First-principles data

| Formula | Space group | System | Functional | Result | experiment |
|---|---|---|---|---|---|
| tetragonal ZrOSe | P4/nmm, No. 129 | - | r²SCAN+rVV10 | crystallographic density Dx 6.06 g/cm^3; energy above the lowest-energy combination of other phases 9 meV per atom; cohesive energy 6.52 eV atom⁻¹ | - |
| Re4MnSi2 | Cmme | no spin | r2SCAN meta-GGA | crystallographic density Dx 15.52 g/cm^3; cohesive energy 6.22 eV atom⁻¹; N(EF) 0.771 per eV per atom | - |
| NaCa3RuO6 | R-3c | - | r2SCAN meta-GGA | crystallographic density Dx 4.15 g/cm^3; energy above the lowest-energy combination of other phases -27 meV per atom; cohesive energy 5.25 eV atom⁻¹ | - |
| orthorhombic RbVO₂ | Ima2, No. 46 | - | r²SCAN+U | crystallographic density Dx 4.01 g/cm^3; energy above the lowest-energy combination of other phases 112 meV per atom | - |
| orthorhombic FeCl₂F | Immm, No. 71 | - | r²SCAN+U+rVV10 | crystallographic density Dx 2.91 g/cm^3; energy above the lowest-energy combination of other phases 114 meV per atom | - |
| tetragonal TiTa₂FeCoGeC₃ | P4mm, No. 99 | - | GGA-PBEsol | crystallographic density Dx 10.61 g/cm^3; energy above the lowest-energy combination of other phases 27 meV per atom; N(EF) 0.50 per eV per atom | - |
| cubic Mn₇HfO₁₂ | Pa3̄, No. 205 | - | r²SCAN+U | crystallographic density Dx 5.62 g/cm^3; energy above the lowest-energy combination of other phases 46 meV per atom; N(EF) 0.14 per eV per atom | - |
| Fe3Ni | Pm-3n | - | r2SCAN meta-GGA | crystallographic density Dx 8.04 g/cm^3; energy above the lowest-energy combination of other phases 40 meV per atom; cohesive energy 4.69 eV atom⁻¹; N(EF) 0.71 per eV per atom | - |
| tetragonal Rb₂AgFeCl₆ | I4/m, No. 87 | - | r²SCAN+U+rVV10 | crystallographic density Dx 3.56 g/cm^3; energy above the lowest-energy combination of other phases -21 meV per atom | - |
| orthorhombic Mn₉FeZnAl₄B₁₀ | Amm2, No. 38 | - | GGA-PBEsol | crystallographic density Dx 6.23 g/cm^3; energy above the lowest-energy combination of other phases 17 meV per atom; N(EF) 0.39 per eV per atom | - |
| monoclinic Ba₃Cr₂S₇ | P2₁/m, No. 11 | - | r2SCAN meta-GGA | crystallographic density Dx 3.76 g/cm^3; energy above the lowest-energy combination of other phases 163 meV per atom; cohesive energy 4.32 eV atom⁻¹ | - |
| orthorhombic TiW₂Ni | Pmm2, No. 25 | - | r2SCAN meta-GGA | crystallographic density Dx 13.32 g/cm^3; energy above the lowest-energy combination of other phases 82 meV per atom; cohesive energy 6.46 eV atom⁻¹; N(EF) 0.65 per eV per atom | - |
| tetragonal V₂Mn₂C | P4/nmm, No. 129 | - | r2SCAN meta-GGA | crystallographic density Dx 6.33 g/cm^3; energy above the lowest-energy combination of other phases 43 meV per atom; cohesive energy 5.01 eV atom⁻¹; N(EF) 0.57 per eV per atom | - |
| monoclinic ScGa₂CrSe₆ | P2₁/c, No. 14 | - | r²SCAN+rVV10 | crystallographic density Dx 4.80 g/cm^3; energy above the lowest-energy combination of other phases 13 meV per atom; cohesive energy 4.07 eV atom⁻¹ | - |
| tetragonal MnFeGe₂ | P4/mmm, No. 123 | - | r2SCAN meta-GGA | crystallographic density Dx 7.49 g/cm^3; energy above the lowest-energy combination of other phases 227 meV per atom; cohesive energy 3.80 eV atom⁻¹; N(EF) 0.34 per eV per atom | - |
| monoclinic TlFeTe₂ | P2₁/c, No. 14 | - | r²SCAN+rVV10 | crystallographic density Dx 6.79 g/cm^3; energy above the lowest-energy combination of other phases 22 meV per atom; cohesive energy 3.25 eV atom⁻¹ | - |
| ε-Bi2O3 | Pccn | - | r²SCAN+rVV10 | crystallographic density Dx 8.93 g/cm^3; cohesive energy 4.06 eV atom⁻¹ | Bi2O3 (P21/c): cohesive energy = 3.5977 eV per atom (298 K, standard enthalpy of atomisation); Bi2O3 (bismite, P21/c): density = 9 g/cm³ |
| triclinic Ni₂FeF₇ | P1̄, No. 2 | - | r²SCAN+U | crystallographic density Dx 4.48 g/cm^3; energy above the lowest-energy combination of other phases 27 meV per atom | - |
| orthorhombic ScAg₂Sn | Cmcm, No. 63 | - | r2SCAN meta-GGA | crystallographic density Dx 7.67 g/cm^3; energy above the lowest-energy combination of other phases 65 meV per atom; cohesive energy 3.57 eV atom⁻¹; N(EF) 0.46 per eV per atom | - |
| tetragonal CdSe | P4₂/mnm, No. 136 | - | r²SCAN+rVV10 | crystallographic density Dx 5.33 g/cm^3; cohesive energy 2.69 eV atom⁻¹ | CdSe (P63mc): density = 5.74 g/cm³ (300 K), cohesive energy = 484 kJ/mol (heats of formation) |
| monoclinic Sc₄Se₅ | C2/m, No. 12 | - | r²SCAN+rVV10 | crystallographic density Dx 4.74 g/cm^3; energy above the lowest-energy combination of other phases 26 meV per atom; cohesive energy 5.32 eV atom⁻¹; N(EF) 0.34 per eV per atom | - |
| orthorhombic ZrRuF₈ | Cmmm, No. 65 | - | r²SCAN+rVV10 | crystallographic density Dx 4.54 g/cm^3; energy above the lowest-energy combination of other phases 80 meV per atom; cohesive energy 4.91 eV atom⁻¹ | - |
| orthorhombic Sm₂ZrCo₂Si₃ | Cmcm, No. 63 | - | GGA-PBEsol | crystallographic density Dx 7.06 g/cm^3; energy above the lowest-energy combination of other phases 102 meV per atom; N(EF) 1.01 per eV per atom | - |
| rhombohedral Li₂Sc₃AsS₄ | R3̄m, No. 166 | - | r2SCAN meta-GGA | crystallographic density Dx 2.93 g/cm^3; energy above the lowest-energy combination of other phases 77 meV per atom; cohesive energy 4.85 eV atom⁻¹; N(EF) 0.15 per eV per atom | - |
| ZrSi3 | P4/mmm | - | r2SCAN meta-GGA | crystallographic density Dx 4.53 g/cm^3; energy above the lowest-energy combination of other phases 331 meV per atom; cohesive energy 5.09 eV atom⁻¹; N(EF) 0.42 per eV per atom | - |
| monoclinic Ba₂Sr₆Ti₅Re₃O₂₄ | C2/m, No. 12 | - | r²SCAN+U | crystallographic density Dx 6.51 g/cm^3; energy above the lowest-energy combination of other phases 52 meV per atom | - |
| triclinic LaMnRhO₄ | P1̄, No. 2 | - | r²SCAN+U | crystallographic density Dx 7.11 g/cm^3; energy above the lowest-energy combination of other phases 85 meV per atom; N(EF) 0.13 per eV per atom | - |
| orthorhombic La₂SbO₅ | Immm, No. 71 | - | r²SCAN+rVV10 | crystallographic density Dx 6.32 g/cm^3; energy above the lowest-energy combination of other phases 235 meV per atom; cohesive energy 6.01 eV atom⁻¹; N(EF) 0.08 per eV per atom | - |
| monoclinic Zn₃TiO₅ | Pc, No. 7 | - | r2SCAN meta-GGA | crystallographic density Dx 5.39 g/cm^3; energy above the lowest-energy combination of other phases 30 meV per atom; cohesive energy 4.77 eV atom⁻¹ | - |
| rhombohedral Cr₃SnS₈ | R3̄m, No. 166 | - | r2SCAN meta-GGA | crystallographic density Dx 3.69 g/cm^3; energy above the lowest-energy combination of other phases 138 meV per atom; cohesive energy 3.73 eV atom⁻¹; N(EF) 0.56 per eV per atom | - |
| tetragonal SrTa₃Au | P4/nmm, No. 129 | - | r2SCAN meta-GGA | crystallographic density Dx 11.99 g/cm^3; energy above the lowest-energy combination of other phases 322 meV per atom; cohesive energy 5.83 eV atom⁻¹; N(EF) 0.99 per eV per atom | - |
| monoclinic RhC₂O₅ | P2₁/c, No. 14 | - | r²SCAN+rVV10 | crystallographic density Dx 3.61 g/cm^3; energy above the lowest-energy combination of other phases 88 meV per atom; cohesive energy 5.58 eV atom⁻¹ | - |